Calculated properties

Q: What does rev-vdW-DF2 give for Al(C2H5)3I* → Al(C2H5)3* + I* on Al/Sc-terminated Al3Sc(111) (remark: this method puts whole depositions too far uphill)?
A: The reaction energy (each species adsorbed separately) is -0.44 eV.

Q: What does harmonic transition-state theory on RPBE//rev-vdW-DF2 give for *CH2N → *HCN + *H over Mo(321)?
A: The log10 of the forward rate constant in s⁻¹ (200 °C) is 7.2, the log10 of the forward rate constant in s⁻¹ (300 °C) is 8.3, the log10 of the forward rate constant in s⁻¹ (400 °C) is 9.1 and the log10 of the backward rate constant in s⁻¹ (300 °C, per site at unit coverages) is 2.4.

Task: estimate the LAK on r²SCAN geometries result for a Zn atom (bonded to 4 O; to 5 O without the defect; 3.68 Å from the defect) at interstitial H (charge -1; as H on metal; nearest metals In at 1.8 Å, In at 2.2 Å, Ga at 2.9 Å, In at 3.0 Å and Zn at 3.7 Å) in amorphous mixed oxide of indium, gallium and zinc in the atomic proportions 3:1:1 (remark: such values missed their lab check; a learned potential made the glass; usually not the lowest form at this charge; includes a lasting rearrangement of the glass).
Answer: quadrupole coupling C_Q of ⁶⁷Zn 49.3 MHz

Task: estimate the r2SCAN result for Cl occupying the oxygen site in amorphous 10:1:1 In-Ga-Zn oxide (at an O site originally bonded to In at 2.01 Å, In at 2.12 Å, In at 2.14 Å) (remark: a learned potential made the glass; not checked against measurements; one site in one model; in a larger cell the conduction band may take its electrons).
Answer: transition level below conduction band (+1/-1) -0.93 eV

Q: What does RPBE//rev-vdW-DF2 give for the fragmentation of adsorbed SiClOH into OH and SiCl adspecies on Si-terminated Mo3Si(110)?
A: The activation barrier from the adsorbed reactant is 0.34 eV.

Q: What does HSE06 give for a Ru-for-In substitution in bixbyite In2O3 [Ia-3] (charge +2, spin 3/2, on the In site with 6 O at a mean 2.18 Å, about S6 symmetry, nucleus: In with 6 O at 2.17 to 2.23 Å, 5.08 Å from the atom with the most spin, mean of 6 alike)?
A: The quadrupole coupling eQVzz/h of ¹¹⁵In is 157 MHz, the field-gradient asymmetry η is 0.23 and the net spin on the atom (in its Voronoi cell) is 0.000 electrons.

Task: estimate the RPBE on r²SCAN+rVV10 geometries result for isolated Sr atom on a suspended pristine 1H-MoSe2 monolayer (remark: the same calculation in r2SCAN+rVV10 missed its lab check).
Answer: binding energy (at its deepest site, against the free atom, positive if bound) 0.41 eV and energy relative to the free atom (at the transition state for passing through) 5.09 eV

Q: What does HSE06-D3(BJ)//r²SCAN+rVV10 give for H2O adsorbed on a full inhibitor layer of aniline (bound by aniline + OH* → C6H6N* + H2O; 2.3 per nm²) on hydroxylated monoclinic ZrO2(-111), with 4.5 bridging OH per nm² (1.33 nm² cell) (remark: r2SCAN+rVV10 missed its lab check on layers' densities and losses)?
A: The molecular adsorption energy (negative if bound) is -0.89 eV.